According to PBEsol+D3(BJ), orthorhombic SrHN (Cmcm, #63) (remark: doubtful: it includes the strain energy of another functional's geometry) has a ΔE<sub>f</sub> of -0.84 eV atom⁻¹. At the PET-OMat-S (machine-learned potential) level, cubic HfPtNiIn (F-43m, #216) shows a ΔE<sub>f</sub> of -0.62 eV atom⁻¹.